[GGA-PBE] AuCu2AsSe3S (Cm), -3% uniaxial strain along [001]: V/N = 23 Å3/atom
[PET-OMat-S (machine-learned potential)] Nb3Mo3C4 (P4mm), at 2.5 GPa: V/N = 12 Å3/atom
[PET-MAD-S 1.6 (machine-learned potential)] Ru3ZrN4 (C2/m): V/N = 10 Å3/atom
[PET-OMAD-S (machine-learned potential)] Au7Ag3Sn2Bi3 (P3m1): V/N = 22 Å3/atom